DFT results

With r2SCAN+rVV10 on rescaled r2SCAN geometries, we obtain for N at an interstitial site in cubic niobium metal in Im-3m, No. 229 (most stable position, N coordination: 6 Nb, N source: N2(g)) (remark: the same calculation in r2SCAN missed its lab check on heats of solution) a heat of solution without zero-point correction of -2.98 eV and a heat of solution with the ZPE correction calculated in r2SCAN of -2.96 eV.

Calculations on Ni at an interstitial site in trigonal tantalum hemicarbide in P-3m1, No. 164 with RPBE on r2SCAN geometries (remark: not checked against measurements) yield a heat of solution of Ni from bulk nickel of 3.52 eV.